Computed values

Ba2Cu2SSe2 in C2/m, neutral Se-on-S antisite, 28-atom cell, from the pure elements / DFT-r2SCAN / E_f: 0.5 eV
Au4AgCu2Sn5 in P3m1, neutral Au vacancy (site 4 of 4), 36-atom cell, from the pure elements / rev-vdW-DF2 (remark: doubtful: it includes the strain energy of another functional's geometry) / E_f: 0.3 eV
monoclinic Y6GaAs2Se3 in C2/m, neutral point defect V_{Y} (next to 2 As, 1 Ga and 3 Se), 36-atom cell, from the pure elements / MS-PBEl (remark: doubtful: it includes the strain energy of another functional's geometry) / E_f: 3.1 eV
trigonal ordered Ga0.75Al0.25P in P3m1, neutral point defect Ga_{P} (site 3 of 8), 48-atom cell, from the pure elements / r²SCAN+D3(BJ) / E_f: 2.9 eV
Si-III, neutral point defect O_{i}, 32-atom cell, from the pure elements / WC (remark: doubtful: it includes the strain energy of another functional's geometry) / E_f: -2.9 eV
Fe6ZnInN2 in Fm-3m, neutral C interstitial, 40-atom cell, from the pure elements / MACE-MPA-0 (machine-learned potential) / E_f: 1.9 eV
tetragonal Ti2PtCu in P4/mmm, neutral point defect V_{Cu}, 32-atom cell, from the pure elements / DFT-r2SCAN / E_f: 1.6 eV
tetragonal La2Ag3GaAl4 in P-4m2, neutral point defect V_{La}, 30-atom cell, from the pure elements / DFT-HSE06 (remark: doubtful: it includes the strain energy of another functional's geometry) / E_f: 4.5 eV
monoclinic YCuAl2 in C2/m, neutral point defect V_{Cu} (site 2 of 2), 36-atom cell, from the pure elements / DFT-r2SCAN / E_f: 1.1 eV
Ta2VPd9 in P4/mmm, neutral Pd vacancy (site 2 of 4), 24-atom cell, from the pure elements / DFT-r2SCAN (remark: not the ground state) / E_f: 2.4 eV
tetragonal AgCu2Al in P4mm, neutral point defect V_{Ag}, 32-atom cell, from the pure elements / DFT (LDA) (remark: doubtful: it includes the strain energy of another functional's geometry) / E_f: 1.5 eV
Mo3VS5Se3 in Pm, neutral Mo vacancy (site 1 of 3), 24-atom cell, from the pure elements / DFT-r2SCAN (remark: doubtful: it includes the strain energy of another functional's geometry) / E_f: 5.6 eV
triclinic Pb4CdSTe4 in P-1, neutral point defect Cd_{i}, 30-atom cell, from the pure elements / DFT-HSE06 (remark: doubtful: it includes the strain energy of another functional's geometry) / E_f: 1.8 eV
trigonal Ac2PH2Br in P-3m1, neutral point defect O_{i}, 24-atom cell, from the pure elements / DFT-PBEsol / E_f: -3.6 eV
hexagonal Nb2BGe in P6_3/mmc, neutral point defect Ge_{B}, 32-atom cell, from the pure elements / rMS-RPBEl (remark: doubtful: it includes the strain energy of another functional's geometry) / E_f: 2.3 eV
tetragonal CaPt3P in I4mm, neutral point defect V_{P}, 25-atom cell, from the pure elements / DFT-HSE06 (remark: doubtful: it includes the strain energy of another functional's geometry) / E_f: 2.4 eV